monoclinic HfO$_{2}$ (P2$_{1}$/c), complex formed by a magnesium substitutional on hafnium and a zirconium substitutional on hafnium | DFT-HSE06 (remark: the host may rearrange around Mg_Hf–Zr_Hf(+1); a lower state of Mg_Hf–Zr_Hf(+1) may be missing; the host may rearrange around Mg_Hf(+1)) | complex binding energy ($\mathrm{Mg_{Hf}}^{+}$ + $\mathrm{Zr_{Hf}}^{0}$ ⇌ ($\mathrm{Mg_{Hf}}$–$\mathrm{Zr_{Hf}}$)$^{+}$, positive if bound) 0.21 eV